Calculated properties

MgHf2Zr2 (Cmcm); r2SCAN meta-GGA; calculated electronic band gap Eg with SOC included 0.00 eV
La2Rh3Au4 (Fmmm); r2SCAN meta-GGA; calculated electronic band gap Eg with SOC included 0.00 eV
InTaS2 (P63/mmc); HSE06 hybrid DFT; calculated electronic band gap Eg with SOC included 0.00 eV
Na3Ag2IrO6 (C2/m); r2SCAN meta-GGA; calculated electronic band gap Eg with SOC included 0.00 eV
ScTa3Ru4 (Pmmm); r2SCAN meta-GGA; calculated electronic band gap Eg with SOC included 0.00 eV
Pt4GaSb (P4/mmm); r2SCAN meta-GGA; calculated electronic band gap Eg with SOC included 0.00 eV
Ta5Nb2Fe (Pbam); r2SCAN meta-GGA; calculated electronic band gap Eg with SOC included 0.00 eV
Ni2ZrSb (P63/mmc); r2SCAN meta-GGA; calculated electronic band gap Eg with SOC included 0.00 eV
HfTi3C2As2 (P3m1); r2SCAN meta-GGA; calculated electronic band gap Eg with SOC included 0.00 eV
Hf4RhAg (P4/mmm); r2SCAN meta-GGA; calculated electronic band gap Eg with SOC included 0.00 eV
Sr6FeIr2O12 (C2/m); r2SCAN+U; calculated electronic band gap Eg with SOC included 0.00 eV
LaBi2RuO8 (Cmmm); r2SCAN meta-GGA; calculated electronic band gap Eg with SOC included 0.00 eV